We ran HSE06 on a neutral Au vacancy (site 1 of 4) in Pt2PdAu9 (space group P4/mmm) (24-atom cell, from the pure elements) (remark: doubtful: it includes the strain energy of another functional's geometry) and found that its E_form is 0.97 eV.